Computed values

Calculations on magnesium indium selenide (space group I4̄2m) with HSE06 yield a computed electronic band gap of 2.0 eV.
Calculations on KCaInCl₄ (space group I4mm) with r2SCAN+rVV10 yield an electron DOS effective mass of 3.5 m_0, an effective density of states in the conduction band at 300 K of 1.7e+20 cm^-3, a ΔE to next CB of 0.82 eV, a hole effective mass m_p* of 2.0 m_0, a m_dh* of 5.2 m_0 and an effective DOS N_v (T = 300 K) of 3e+20 cm^-3.
With r2SCAN+rVV10, we obtain for FrPdH (space group Cmcm) a cell volume per atom of 27 Å³ per atom.
With r2SCAN+U, we obtain for Na₂NpGeO₆ (space group P4₂/m) an E_f of -2.4 eV per atom.
Calculations on Mg₂CoO₄ (space group Fd3̄m) with r2SCAN+U yield a principal EFG component V_zz at the Mg site of 0.47 ×10²¹ V/m², a quadrupole asymmetry parameter for magnesium of 0.04, an absolute value of eQV_zz/h at the magnesium nucleus of 2.26 MHz, a highest ν_NQR(Mg) of 0.678 MHz, a principal EFG component V_zz at the Co site of -0.21 ×10²¹ V/m² and a quadrupole asymmetry parameter for cobalt of 0.88.
With r2SCAN shifted to the HSE06 gap+SOC, we obtain for BaSr₃Bi₂O (space group I4mm) a computed absorption onset relative to the band gap of 0.08 eV, an E_onset (direct absorption, α = 10/μm) of 1.89 eV, a direct absorption coefficient at 589 nm of 13 per μm and a photovoltaic efficiency limit of a 0.5 μm film from direct optical transitions of 22.1 %.
Calculations on Mg₃₀CoSnO₃₂ (space group P4/mmm) with HSE06 yield a computed electronic band gap of 2.2 eV.
Calculations on AgGa₄Bi (space group C2/m) with r2SCAN yield a reflectivity for light of wavelength 450 nm of 73 %, a reflectivity for light of wavelength 550 nm of 73 %, a reflectivity for light of wavelength 633 nm of 73 % and a reflectivity for light of wavelength 650 nm of 73 %.
Calculations on YCuAsO (space group P4/nmm) with r2SCAN yield an average QTAIM atomic volume of Y of 13.6 Å^3, an average QTAIM atomic volume of Cu of 13.3 Å^3, an average QTAIM atomic volume of As of 25.3 Å^3 and an average QTAIM atomic volume of O of 12.8 Å^3.
Calculations on Ca₃Mg₂Al₉ (space group Immm) with r2SCAN yield a real part of the dielectric constant at a wavelength of 633 nm of -1.4 and an imaginary part of the dielectric constant at a wavelength of 633 nm of 32.
Calculations on Rb2Cd2PdCl8 (space group C2/m) with r2SCAN+rVV10 yield an E above hull of 35 meV per atom, an atomisation energy per atom of 3.02 eV per atom and a ρ_calc of 3.90 g/cc.
Calculations on Cu₂FeI₄ (space group I4̄2m) with r2SCAN+U+rVV10 shifted to the HSE06 gap yield a computed absorption onset relative to the band gap of 0.05 eV, an E_onset (direct absorption, α = 10/μm) of 2.86 eV, a direct absorption coefficient at 589 nm of 0.00 per μm and a photovoltaic efficiency limit of a 0.5 μm film from direct optical transitions of 11.4 %.
With r2SCAN shifted to the HSE06 gap, we obtain for Rb₃Pr₂NdO₆ (space group C2/m) a n(589 nm, E ⊥ ab) of 1.83, an index of refraction along a at a wavelength of 589 nm of 1.92 and a refractive index along the b axis at 589 nm of 1.92.
With r2SCAN+U+rVV10, we obtain for MnNpI6 (space group P-31m) an average QTAIM atomic volume of Mn of 13.5 Å^3, an average QTAIM atomic volume of Np of 21.0 Å^3 and an average QTAIM atomic volume of I of 48.1 Å^3.
With r2SCAN, we obtain for Sc4IrGe8 (space group Pmm2) an unscreened Drude plasma frequency ħω_p of 3.70 eV, a lowest unscreened intraband plasma energy over electric-field directions of 2.01 eV, a lowest plasmon energy ħω_pl of 16.78 eV, a solar absorptance of an opaque sample of 39 %, a daylight transmittance of a 10 nm film of 22 % and a hyperbolic window width of 0.00 eV.
With r2SCAN, we obtain for Sc₅Ni₂Al₄ (space group Pbam) a principal EFG component V_zz at the Ni site of 5.80 ×10²¹ V/m², a quadrupole asymmetry parameter for nickel of 0.39, an absolute value of eQV_zz/h at the nickel nucleus of 22.7 MHz and a highest ν_NQR(Ni) of 11.6 MHz.
Calculations on TlZnAlF₆ (space group Imma) with r2SCAN yield a cell volume per atom of 14 Å³ per atom.
With r2SCAN+rVV10, we obtain for BaMo6Te8 (space group R-3) a cell volume per atom of 26 Å³ per atom.
With r2SCAN+rVV10, we obtain for La8P3Se5 (space group R-3m) an E_f of -2.2 eV per atom.
Calculations on ZnMnTe₂ (space group P4̄m2) with r2SCAN+SOC yield a MCA constant of -0.21 MJ/m³ and a magnetocrystalline anisotropy energy of -0.16 meV per magnetic atom.
With r2SCAN+U, we obtain for ZnMnF5 (space group P21/c) an average QTAIM charge of Zn of 1.56 e, an average QTAIM charge of Mn of 2.06 e and an average QTAIM charge of F of -0.73 e.
With r2SCAN, we obtain for Zr₃Cr₂Mn₇ (space group R3̄m) an E_f of 0.0 eV per atom.
With r2SCAN, we obtain for CsCdAlF₆ (space group Imma) an E above hull of 0.0 meV per atom, an atomisation energy per atom of 4.46 eV per atom and a ρ_calc of 4.51 g/cc.
Calculations on MnZr(AsO₄)₂ (space group I4̄m2) with r2SCAN+U yield an average QTAIM charge of Mn of 1.64 e, an average QTAIM charge of Zr of 2.77 e, an average QTAIM charge of As of 2.84 e and an average QTAIM charge of O of -1.26 e.